Simulation summary

Q: What does HSE06+D3(BJ) give for ReWSe3Te in No. 156?
A: The calculated band-gap energy is 0.00 eV.

Task: estimate the rVV10 result for HfMoSe3Te in P3m1 (on the lattice of TiMoSe3Te) (remark: without LO-TO splitting).
Answer: highest-frequency Γ mode without LO–TO splitting 290 1/cm

Task: estimate the PET-OMAD-S (machine-learned potential) result for Ag4In in No. 87.
Answer: E_f -0.05 eV/atom

Q: What does EAM (force field) give for NiAl7 in No. 12 (remark: without LO-TO splitting)?
A: The highest-frequency Γ mode without LO–TO splitting is 322 1/cm.